[r²SCAN+rVV10 shifted to the HSE06 gap] Rb2CuTaSe4 [Fddd]: onset of direct absorption at 1 per μm = 3.14 eV, theoretical onset above band gap = 0.22 eV, onset of direct absorption at 10 per μm = 3.37 eV, direct absorption at 589 nm = 0.00 per μm, efficiency of an ideal solar cell 0.5 μm thick by direct absorption = 3.0 %
[r²SCAN shifted to the HSE06 gap] TbVO2(SeO3)2 [P2_1/m] (remark: 4f levels left out): onset of direct absorption at 1 per μm = 2.75 eV, theoretical onset above band gap = 0.00 eV, onset of direct absorption at 10 per μm = 3.17 eV, direct absorption at 589 nm = 0.00 per μm, efficiency of an ideal solar cell 0.5 μm thick by direct absorption = 7.8 %
[r²SCAN+rVV10 shifted to the HSE06 gap] U(BH4)4 [Cmcm]: onset of direct absorption at 1 per μm = 3.10 eV, theoretical onset above band gap = 0.05 eV, onset of direct absorption at 10 per μm = 3.24 eV, direct absorption at 589 nm = 0.00 per μm, efficiency of an ideal solar cell 0.5 μm thick by direct absorption = 2.9 %
[r²SCAN shifted to the HSE06 gap] K2Al(SO4)F3 [Pbcn]: onset of direct absorption at 1 per μm = 9.32 eV, theoretical onset above band gap = 1.35 eV, onset of direct absorption at 10 per μm = 9.99 eV, direct absorption at 589 nm = 0.00 per μm, efficiency of an ideal solar cell 0.5 μm thick by direct absorption = 0.0 %